First-principles data

Y4CoIrPd in P2/m was studied in PET-OMat-S (machine-learned potential), where its volume equals 23 Å³ per atom.
Within rVV10, MgMn2O8 in P-3m1 is found to have a volume of 14 Å³ per atom.